Computed values

| crystal | symmetry | system | functional | result |
|---|---|---|---|---|
| Y4SnAsS2 | P2/m, #10 | lattice fixed to that of Y4SnSbS2 | DFT (PBEsol) | elastic Debye temperature θD 319.5 K |
| Sr2ZrPbO6 | I4/m, #87 | - | r2SCAN meta-GGA | me* 0.40 m_e |
| CaMg | Pm-3m | - | SevenNet-0 (machine-learned potential) | longitudinal wave speed cL in a polycrystal 4.625 km s⁻¹; transverse acoustic velocity vT in polycrystalline form 2.402 km s⁻¹; elastic Debye temperature θD 254.2 K |
| CrGa | Fd-3m, #227 | lattice fixed to that of CrAl | r²SCAN+SOC | largest on-site spin moment 3.205 μ_B; magnitude of the largest atomic orbital magnetic moment 0.010 μ_B |
| GeAs2O7 | P63/m, #176 | - | r2SCAN meta-GGA | hole eff. mass (directional harmonic avg.) 2.664 m_e |
| RaSr2Pb6As6 | P-31m | - | PET-MAD-S 1.6 (machine-learned potential) | formation energy -0.51 eV/atom |
| Ca2TaO4 | I4/mmm, #139 | - | DFT (PBEsol) | V/N 13.3 Å³/atom |
| HfZnGa2 | P4/mmm, #123 | - | DFT-LDA | DOS within ~0.2 eV of EF 0.256 states/eV per atom; average electron speed at the Fermi level 8.949 10⁵ m/s |